DFT results

r2SCAN+rVV10 run on C11H14ClNO3S [P-1] finished: formation energy from the elements = -0.26 eV/atom
r2SCAN+rVV10 run on C8H12Cl3N5Os [C2/c] finished: formation energy from the elements = -0.16 eV/atom
r²SCAN run on RuAlSi [P-1] finished: formation energy from the elements = -0.57 eV/atom
r²SCAN run on Ti2GeSi [Amm2] finished: formation energy from the elements = -0.69 eV/atom
r²SCAN run on ZrIr2Pt [P4/mmm] finished: formation energy from the elements = -0.90 eV/atom
r²SCAN run on Cs3CmF6 [P21/c] finished: formation energy from the elements = -3.44 eV/atom
r²SCAN run on CaUMo4O16 [P2/c] finished: formation energy from the elements = -2.49 eV/atom
r²SCAN run on Ni14PdPt [Amm2] finished: formation energy from the elements = 0.02 eV/atom